Calculated properties

formula; system; method; remark; result
bare C54-TiSi2(001); "C atom (bonded to H, 2 C and Hf; one of 2 alike) of intact adsorbed HfCp(NMe2)3, coverage 0.64 per nm²"; PBEsol ΔSCF on r2SCAN+rVV10 geometries; "its lab check passed, but had no case like this; the thin slab distorts; the surface is metastable, as it has a lower form; partly dissociated, with a bond stretched by over 18%"; C 1s core-level binding energy relative to E_F (calibrated against one experimental peak) 284.40 eV
SiBr3Cl on Si-terminated tetragonal MoSi2(112); -; detailed balance with unit sticking on rev-vdW-DF2; this method missed its lab check on binding energies; "log10 k_des (s⁻¹) at 200 °C 12.0; log10 k_des (s⁻¹) at 300 °C 12.8; log10 k_des (s⁻¹) at 400 °C 13.3"
amorphous InGaZnO4 of low density (4.75 g/cm³); "O atom (bonded to 2 In, 1 Ga and 1 Zn; 2.92 Å from the defect) at interstitial H (charge +1; as a hydroxyl; nearest metals In at 2.5 Å, In at 2.5 Å, Zn at 2.6 Å, In at 2.7 Å and In at 2.7 Å)"; LAK on r2SCAN geometries; "such values missed their lab check; a learned potential made the glass"; ¹⁷O quadrupolar coupling constant C_Q -1.25 MHz
electron-impact cracking of PH2(NH2) gas to PH2⁺ + NH2 + 2e⁻; -; PBE0-D3(BJ)//ωB97X-D3(BJ); not checked against measurements; thermodynamic threshold (T = 0 K) 13.12 eV
Ti(NH3)F* → Ti(NH3)* + F* on N/Ti-terminated TiN(100); -; rev-vdW-DF2; -; "breaking Ti-F bond distance at the TS 2.66 Å; imaginary frequency of the transition state (magnitude, rigid slab) 82 cm^-1; total net Bader charge of the adsorbed species in the TS geometry 0.31 e; ZPVE correction to the forward barrier height 0.00 eV"
the reaction SiH2OC(CH3)(CHC(CH3)(O))* → SiHOC(CH3)(CHC(CH3)(O))* + H* on Si-terminated PtSi(011) (axes b < a < c); -; harmonic transition-state theory on optB88-vdW//rev-vdW-DF2; "the same calculation in rev-vdW-DF2 missed its lab check on barriers; an earlier saddle may be higher; no saddle was found on the path"; "log₁₀ of the forward rate constant k_f (s⁻¹) at 200 °C 12.9; log₁₀ of the forward rate constant k_f (s⁻¹) at 300 °C 13.0; log₁₀ of the forward rate constant k_f (s⁻¹) at 400 °C 13.1; log10 of the reverse rate coefficient in s⁻¹ per surface site at 300 °C, for unit coverages of the reacting species 9.1"
amorphous In-Ga mixed oxide with a molar In-to-Ga ratio of 1:1; "O atom (bonded to 2 In and 1 Ga; 3.74 Å from the defect) at an O vacancy (charge +2; the missing O was bonded to 1 In and 2 Ga; nearest metals Ga at 1.7 Å, Ga at 1.8 Å, In at 2.1 Å, Ga at 3.0 Å and Ga at 3.2 Å)"; r²SCAN; "not checked against measurements; a learned potential made the glass; without the cell's charged background, about 0.2 eV higher per unit of positive charge; with the core hole its sign may differ"; "initial-state O 1s binding energy relative to the average for oxygen in the defect-free film -0.90 eV; change in the atom's initial-state O 1s binding energy on introducing the defect -0.29 eV"
interstitial Tl in a-SiN:H with 20 at.% H; charge +1, mean over cells; PBEsol on r2SCAN geometries; "not checked against measurements; the glass is a bond-switching model; the guest binds to a flaw of the glass in some cells"; migration barrier over 10 Å from the lowest-energy site 2.35 eV
clean Ru(0001); "C atom (in C14H17Ru; bonded to 3 C and Ru; C-C 1.44 to 1.50 Å, C-Ru 2.18 Å) of the adsorbed product of the step Ru(EtCp)2 → C14H17Ru* + H* (Ru(EtCp)2 dissociates at a C-H bond of an ethyl's CH3), coverage 0.99 per nm²"; r2SCAN+rVV10; the product may have lower forms; vertical offset Δz from the highest non-H atom of the pre-adsorption surface 2.7 Å
amorphous Ta2O5 with 4.7 OH/nm²; reaction O-H* + AlEt3 → O-AlEt2* + C2H6 (first ligand exchange), 1.27 nm² cell; transition-state theory on rev-vdW-DF2//r2SCAN+rVV10; "r2SCAN+rVV10 missed its lab check on barriers; one patch of a glass that a learned potential made"; "log10 of the rate coefficient in s⁻¹ for crossing the barrier out of the adsorbed state at 100 °C 9.9; log10 of the rate coefficient in s⁻¹ for crossing the barrier out of the adsorbed state at 200 °C 10.3; log10 of the rate coefficient in s⁻¹ for crossing the barrier out of the adsorbed state at 300 °C 10.5; log10 of the rate coefficient in s⁻¹ for crossing the barrier out of the adsorbed state at 400 °C 10.6"
SiCl4(ads) → SiCl3(ads) + Cl(ads) on Si-terminated CoSi2(111); -; rev-vdW-DF2; this method missed its lab check; "forward activation barrier from the adsorbed reactant 1.06 eV; transition-state level on the energy profile, with the gas-phase reactant as zero 0.66 eV"
isolated neutral Ca–Fe atom pair; lowest electronic state found, head-on collision, by centre-of-mass energy; scalar-relativistic ωB97M-V; not checked against measurements; "distance of closest approach at 1 eV 2.122 Å; distance of closest approach at 3 eV 1.700 Å; distance of closest approach at 10 eV 1.386 Å; distance of closest approach at 30 eV 1.149 Å; distance of closest approach at 100 eV 0.896 Å; distance of closest approach at 300 eV 0.693 Å"
clean Si(001)-2×1; "reaction SiCl2(g) → SiCl2* (addition to dangling bonds; the Si atom bridges the two sites) at neighbouring atoms of two dimers in one row (bare Ge and bare Ge), 2.36 nm² cell"; r2SCAN+rVV10; "not checked against measurements; a state with two lone dangling bonds may have a lower, spin-polarized form"; reaction energy from separated reactants to product -2.39 eV
isolated neutral Be–Zr atom pair; lowest electronic state found, classical scattering by the repulsive part of the potential, Be striking Zr at rest, by laboratory energy; scalar-relativistic r2SCAN; not checked against measurements; "S_n(E = 110 eV) 40.7 eV Å²; S_n(E = 330 eV) 65.0 eV Å²; S_n(E = 1099 eV) 94.6 eV Å²; S_n(E = 3296 eV) 112 eV Å²"
(0001) surface of β-Si3N4 with 6.0 OH and 6.0 NH groups per square nanometre; acetylacetone (enol) adsorbed, 1.50 nm² cell, gas at 10 Pa; transition-state theory on r2SCAN+rVV10; "not checked against measurements; the slab has a lower form"; log10(equilibrium coverage) of the molecularly adsorbed species at 250 °C, as a fraction of sites and with reactions neglected -6.2
monoclinic ZrO2, space group P21/c, with Al on 3.12% and Ta on 3.12% of cation sites; stress-free, one quasi-random Zr30AlTaO64 cell; r2SCAN+rVV10; -; "angle between the a and c axes of the monoclinic cell (β) 99.0 deg; cell volume per cation 34.77 Å^3"